DFT results

[r2SCAN meta-GGA] monoclinic In2SeS2 (Cc), V_S⁰ center: change in total cell magnetization due to one vacancy = 0.00 Bohr magnetons
[r2SCAN+U] Ni3(AsO4)2 (P21/c): E_f = -1.40 eV per atom; vs experiment: Ni3(AsO4)2 (phase not stated): formation enthalpy -1849.3 kJ/mol, or -1.4744 eV/atom (298.15 K)
[r2SCAN+rVV10] tetragonal BiSn2Ba (P4/mmm): crystal density = 7.76 g/cm3, energy relative to competing phases = 125 meV/atom, crystal binding energy relative to isolated atoms = 3.38 eV per atom, N(EF) = 0.63 per eV per atom
[HSE06 (on a learned potential's structures, which DFT didn't relax again where its forces were small, with any size correction from that potential's own relaxations, and in HSE06's lattice)] orthorhombic AlMgBO4 (Pnma): HSE06-calculated migration energy Em of Cu_i along the easiest route = 0.57 eV
[r2SCAN meta-GGA] Zr9SnO20 (C2/m): volume = 12.8 A^3/atom
[r2SCAN meta-GGA] Tb5Pd2Bi (I4/mcm): volume = 26.2 A^3/atom
[RPA, on RPBE's structures] orthorhombic HgSr2Li(0 0 1) surface (Amm2) (remark: relaxed again to a volume 9% larger than its try's): CO adsorption energy E_ads calculated within the random-phase approximation (RPA) = -0.99 eV
[HSEsol] monoclinic In31ScTe32S16 (Cm): calculated E_gap with SO coupling = 1.69 eV, crystal density = 5.27 g/cm3, energy relative to competing phases = 61 meV/atom
[r2SCAN meta-GGA] tetragonal ZnNaP (P4/nmm), V_Zn⁰ center, Zn-rich conditions: defect formation energy = 1.44 eV
[r2SCAN meta-GGA] hexagonal Mn6Si2B (P-62m): crystal density = 6.11 g/cm3, energy relative to competing phases = 37 meV/atom, crystal binding energy relative to isolated atoms = 4.18 eV per atom, N(EF) = 0.44 per eV per atom
[r2SCAN meta-GGA] trigonal Sn18GaHf36P17 (P-3m1): magnetization M = 0.00 Bohr magnetons per atom
[r2SCAN meta-GGA] trigonal GaAuTe (P-3m1): crystal density = 7.32 g/cm3, energy relative to competing phases = 162 meV/atom, crystal binding energy relative to isolated atoms = 2.96 eV per atom
[r2SCAN meta-GGA] monoclinic W2TiO8(1 1 1) surface (C2/c): γ_surf = 0.49 J/m^2
[r2SCAN+U+rVV10] calcite-type vanadium borate: calculated VBM–CBM gap = 1.11 eV
[HSE06 with spin-orbit coupling where it matters] orthorhombic SnGeO4 (Cmmm): electron band mass = 0.25 m0
[HSE06 hybrid DFT] rhombohedral BiScO3 (bismuth scandate) (R3c): calculated VBM–CBM gap = 4.26 eV
[r2SCAN meta-GGA] hexagonal AlPdDy (remark: 4f levels left out): calculated VBM–CBM gap = 0.00 eV
[r2SCAN meta-GGA] Ba24Sc23O56(AsO4) (Pm): crystal density = 5.27 g/cm3, energy relative to competing phases = 33 meV/atom, crystal binding energy relative to isolated atoms = 6.28 eV per atom
[revTPSS] monoclinic TcY8Si7O28 (Cm): E_f = -3.12 eV per atom
[r2SCAN+rVV10] Bi8OsSb3S16Br4 (C2/m): modulus of elasticity in shear = 26 GPa, tensile modulus = 66 GPa
[r2SCAN meta-GGA] Ni25Si9C (P3), no spin: E_f = -0.38 eV per atom
[r2SCAN+rVV10] tetragonal Dy4LiS5 (I4/m): crystal density = 6.70 g/cm3, energy relative to competing phases = 5 meV/atom, N(EF) = 0.27 per eV per atom
[r2SCAN meta-GGA] Hf2Mo3Si4 (P41212): modulus of elasticity in shear = 106 GPa, tensile modulus = 271 GPa
[r2SCAN meta-GGA] trigonal BaGe4O9 (barium tetragermanate) (P321): hydrogenic donor ionization energy ED = 70.8 meV, orbit radius of a donor electron in the hydrogenic model = 10.0 Å, static dielectric constant for point-charge screening = 10.5
[r2SCAN meta-GGA] trigonal Sn4Zr8CN3(10-11) surface (P-3m1): γ_surf = 1.47 J/m^2
[HSE06, as a correction to r2SCAN+rVV10] orthorhombic SiSe (silicon monoselenide) (Pnma), (1 0 0) surface: E_vac − E_VBM (HSE06) = 4.57 eV, electron affinity (EA) from the HSE06 hybrid functional = 4.16 eV
[HSE06 hybrid DFT] trigonal Mg4Bi2O9 (P-3c1): minimum direct CB1–CB2 splitting near the CBM (HSE06, up to 5 eV) = 0.72 eV
[r2SCAN meta-GGA] tetragonal ZnMn3La2Ge4 (P-4m2): E_f = -0.63 eV per atom
[r2SCAN+rVV10] cubic SnOsSc2 (Fm-3m): modulus of elasticity in shear = 46.4 GPa, tensile modulus = 125 GPa
[r2SCAN+U] triclinic FeCu5O8 (P-1): crystal density = 5.53 g/cm3, energy relative to competing phases = 106 meV/atom, N(EF) = 0.16 per eV per atom
[r2SCAN meta-GGA] Heusler InAg2Li: crystal density = 7.90 g/cm3, energy relative to competing phases = -13 meV/atom, crystal binding energy relative to isolated atoms = 2.65 eV per atom, N(EF) = 0.27 per eV per atom
[evGW0] hexagonal GST-147 (P-3m1): calculated VBM–CBM gap = 0.60 eV; vs experiment: GeSb4Te7 (amorphous): optical gap 0.5 eV (film, optical transmission)